DFT results

formula, symmetry, system, functional, remark, result
full-Heusler ScPd2Pb, -, -, HSE06, doubtful: it includes the strain energy of another functional's geometry, formation energy from the elements -0.87 eV per atom
C1 O1 V2, #63, -, r2SCAN, -, N(E) within ~0.4 eV of E_F 0.625 states/eV per atom
LaLuO3, R-3, -, WC, -, formation energy from the elements -3.57 eV per atom
MgAu2Zn5, C2/m, -, r²SCAN+SOC, -, N(E) within ~0.4 eV of E_F 0.259 states/eV per atom
Au2 Bi2 Ge1, #2, -, HSE06, doubtful: it includes the strain energy of another functional's geometry, formation energy from the elements 0.08 eV per atom
Ca4N2BrI, R-3m, -, r2SCAN, -, computed largest spacing between adjacent energy levels near the Fermi level 2.751 eV; computed gap between the highest occupied and lowest unoccupied levels 2.751 eV
ZrNiAuAl, -, "(10-10) film, about 11 Å thick", r2SCAN, -, electron work function 3.80 eV
Al1 Ca1 Cu1 (100) surface, #62, film 10.5 angstroms in thickness, HSE06, -, computed band gap 0.00 eV
Au1 Zn1 (001) surface, #198, film 10.0 angstroms in thickness, r²SCAN+SOC, -, electron work function 4.67 eV
ordered Hf0.5Ti0.5Ni, #11, -, mBEEF, -, computed band gap 0.00 eV
B3 Nb2 V2, #12, -, optB86b-vdW, -, computed band gap 0.00 eV
NiAgIn2, Imm2, -, HISS, -, N(E) within ~0.2 eV of E_F 0.350 states/eV per atom; average Fermi velocity 9.391 10⁵ m/s
La2Cl5At, Pm, "neutral At vacancy, 32-atom cell", HSE06, doubtful: this method may have relaxed the cell to another structure than the given one, computed largest spacing between adjacent energy levels near the Fermi level 2.674 eV; computed gap between the highest occupied and lowest unoccupied levels 1.026 eV
Mg5 Sr1 Zn2, #71, "Cu_Mg center (10-fold site), 1 of 15 replaced", HISS, -, N(E) within ~0.4 eV of E_F 0.406 states/eV per atom
Ag1 Au1 La3, #63, -, MACE-MPA-0 (machine-learned potential), -, formation energy from the elements -0.42 eV per atom
Ba1 Ca4 Se4 Te1, #12, -, r2SCAN, doubtful, electron effective mass 0.41 m0
Ge1 Ir1 Zn2 (0001) surface, #194, film 16.4 angstroms in thickness, rev-vdW-DF2, -, electron work function 4.10 eV
C1 N2 O2 Y2 (11-20) surface, #164, film 7.4 angstroms in thickness, HSE12, doubtful: it includes the strain energy of another functional's geometry, γ_surf 1.03 J/m^2
MnPdO4, C2/m, "sheet, 1 layer", r²SCAN+rVV10, not the ground state; doubtful, electron effective mass 1.52 m0
MgSc5Se6, C2/m, -, PET-OMat-S (machine-learned potential), -, formation energy from the elements -1.49 eV per atom
Pt2 Sc1 Zn1 (110) surface, #123, film 7.0 angstroms in thickness, r2SCAN, -, γ_surf 1.21 J/m^2
LaOH, F-43m, -, r2SCAN, -, computed band gap 3.93 eV
ScV3B8, P6/mmm, "neutral V-on-Sc antisite, 48-atom cell", optB86b-vdW, -, N(E) within ~0.4 eV of E_F 0.374 states/eV per atom
Li2 Nb1 Se4 V1, #187, -, PBEsol, -, B_0 72 GPa
O6 Sn1 Sr2 Ti1, #225, -, AM05, -, formation energy from the elements -2.76 eV per atom
Ag4Al3GaS8, C2, -, PET-OMAD-S (machine-learned potential), -, B_0 71 GPa
SrTa4O11, P6322, "P substituting for O (site 2 of 3), 1 in 22", r2SCAN, -, total magnetic moment per cell 1 μB; maximum local spin moment 0.505 μB
LaRhPdGa2, I-4m2, "Au substituting for Pd, 1 in 5", PET-MAD-S 1.6 (machine-learned potential), doubtful: it relaxed to a cell whose proportions differ from the given one's by over 8%, substitution energy E_sub 0.50 eV
Re1 S1 Te1, #2, "two-dimensional (2D) nanosheet, thickness 1 layer", HSE06+D3, -, electron affinity 3.82 eV
PtSi2, Pnnm, "Sn substituting for Pt, 1 in 8", r2SCAN, -, lattice constant a 5.517 Å; cell length b 6.088 Å; lattice parameter c 3.002 Å; mean dopant–neighbour distance over the 8 closest atoms 2.828 Å; ΔV/V (per-atom volumes) 5.184 %
Ra2 Sn1, #225, -, PBEsol, -, volume per atom 50.8 A^3/atom
γ-ZrH (101) surface, -, film 5.4 angstroms in thickness, r2SCAN, -, N(E) within ~0.2 eV of E_F 0.977 states/eV per atom